compound, system, functional, remark, "reaction energy ΔE_r per molecule inserted into the monolayer (from 3.74 to 4.20 molecules/nm², negative if downhill) [eV]"
clean rutile GeO2(110), "ordered monolayer of the amine C12H27N (R-NH2 → RNH2*, R = dodecyl)", BEEF-vdW on rev-vdW-DF2 geometries, "not checked against measurements; sensitive to the slab's thickness; a small difference, which magnifies errors; at one density or more, not every molecule is bonded to the surface", -1.5